Calculated properties

HSE06 (partly with r2SCAN force constants) + T-matrix and Boltzmann transport gives the Se_C defect in β-silicon carbide (charge +1, 1 unpaired electron, no free-carrier scattering, 1e20 defects/cm³) (remark: the same calculation in r2SCAN missed its lab check on dopants that give free carriers; the defect's scattering is probably a little low; leaves out scattering by the defect's spin or reorientation; may not be converged in the phonon mesh) a reduction of the lattice thermal conductivity at 300 K of 59 % and an added thermal resistivity at 300 K of 2.7 m K/kW. PBEsol (partly with r2SCAN force constants) + T-matrix and Boltzmann transport predicts that the In_C defect in cubic diamond (carbon) (charge -1, no free-carrier scattering, 1e20 defects/cm³) (remark: the same calculation in r2SCAN missed its lab check on dopants that give free carriers; from a small supercell, whose images affect the defect strongly) has a reduction of the lattice thermal conductivity at 300 K of 80 % and an added thermal resistivity at 300 K of 1.7 m K/kW. PBEsol (partly with r2SCAN force constants) + T-matrix and Boltzmann transport predicts that the B_Mg defect in magnesium oxide [Fm3̄m] (charge -1, B relaxed off the site, no free-carrier scattering, 1e20 defects/cm³) (remark: the same calculation in r2SCAN missed its lab check on dopants that give free carriers; the defect's scattering is probably a little low) has a reduction of the lattice thermal conductivity at 300 K of 33 % and an added thermal resistivity at 300 K of 8.9 m K/kW. HSE06 (partly with r2SCAN force constants) + T-matrix and Boltzmann transport predicts that a vacancy on the N sublattice of wurtzite aluminum nitride [P6₃mc] (charge +3, no free-carrier scattering, 1e20 defects/cm³, averaged over directions) (remark: the same calculation in r2SCAN missed its lab check on dopants that give free carriers; the defect's scattering is probably a little low; a lower structure may have been missed; this charge state may not be the stable one) has a reduction of the lattice thermal conductivity at 300 K of 59 % and an added thermal resistivity at 300 K of 4.2 m K/kW. PBEsol (partly with r2SCAN force constants) + T-matrix and Boltzmann transport gives Ge on B's site in BN [F-43m] (charge +1, no free-carrier scattering, 1e20 defects/cm³) (remark: the same calculation in r2SCAN missed its lab check on dopants that give free carriers; the defect's scattering is probably a little low; from a small supercell, whose images affect the defect strongly) a reduction of the lattice thermal conductivity at 300 K of 59 % and an added thermal resistivity at 300 K of 1.6 m K/kW. r2SCAN + T-matrix and Boltzmann transport gives the Nb_In defect in indium gallium zinc oxide [R3m] (ordered model, charge +2, no free-carrier scattering, 1e20 defects/cm³, averaged over directions) (remark: this method missed its lab check on dopants that give free carriers; the defect's scattering is probably a little low; the change in the bonds probably reaches beyond the atoms calculated; the real, disordered material conducts heat much less well; probably a little high, from the phonon mesh) a reduction of the lattice thermal conductivity at 300 K of 18 % and an added thermal resistivity at 300 K of 8.7 m K/kW. r2SCAN + T-matrix and Boltzmann transport gives the W_Al defect in α-alumina (neutral, 3 unpaired electrons, 1e20 defects/cm³, averaged over directions) (remark: this method missed its lab check; leaves out scattering by the defect's spin or reorientation; may not be converged in the phonon mesh) a reduction of the lattice thermal conductivity at 300 K of 35 % and an added thermal resistivity at 300 K of 14 m K/kW. PBEsol (partly with r2SCAN force constants) + T-matrix and Boltzmann transport predicts that the Mg_Si defect in silicon-I (charge -2, no free-carrier scattering, 1e20 defects/cm³) (remark: the same calculation in r2SCAN missed its lab check on dopants that give free carriers) has a reduction of the lattice thermal conductivity at 300 K of 47 % and an added thermal resistivity at 300 K of 6.7 m K/kW.